Calculated properties

| formula | symmetry | functional | result |
|---|---|---|---|
| Cl5KTh | C2/c | r2SCAN + SOC | magnitude of the valence-band spin splitting 0.00 meV; valence-band spin-splitting coefficient α 0.00 eV Å; conduction band spin-splitting energy 0.00 meV; conduction-band spin-splitting coefficient α 0.00 eV Å |
| CaSe3Sn | R-3 | r2SCAN + SOC | magnitude of the valence-band spin splitting 0.00 meV; valence-band spin-splitting coefficient α 0.00 eV Å; conduction band spin-splitting energy 0.00 meV; conduction-band spin-splitting coefficient α 0.00 eV Å |
| C20H26FNO2 | P1 | r2SCAN + SOC | magnitude of the valence-band spin splitting 0.00 meV; conduction band spin-splitting energy 0.00 meV |
| C26H28Cl2N4O2RuS2 | C2 | r2SCAN + SOC | magnitude of the valence-band spin splitting 12 meV; conduction band spin-splitting energy 0.00 meV |